Computed values

Crystal	Space group	Case	Functional	Remark	Result
MgPbP2	I-42d	-	B3LYP	-	atomic volume 27 Å^3/atom
SrH4N2	I4_1/amd	(110)-oriented surface, film 5.8 angstroms in thickness	DFT (PBEsol)	-	IP 4.1 eV
Hf4W2Al5Sn	C2	intermediate defect pair	hybrid DFT (HSE06)	-	near-Fermi-level density of states (DOS, window half-width ≈ 0.4 eV) 0.419 states/eV per atom
PdPtOCl2	C2/c	-	DFT (PBEsol)	-	atomic volume 20 Å^3/atom
MgPtAs	F-43m	(110)-oriented surface, film 6.4 angstroms in thickness	vdW-DF3-opt2	-	workfunction 4.5 eV
Y3Sc2In2N7	R3m	neutral antisite In on the Sc sublattice (InSc) (site 1 of 2), 42-atom host supercell, chemical potentials taken from the elemental phases	r2SCAN+D3(BJ)	-	formation energy E_f 4.4 eV
LaY2In6	P6/mmm	(10-10) surface, 7.4 Å film	DFT (PBEsol)	doubtful	near-Fermi-level density of states (DOS, window half-width ≈ 0.2 eV) 0.759 states/eV per atom
In7NiSe8	P3m1	close dopant pair	rVV10	doubtful: the moment doesn't fit the electron count, so bands are partly filled on this k-mesh	net spin magnetic moment per cell 3.178 μ_B; largest local magnetic moment (spin contribution) 1.081 μ_B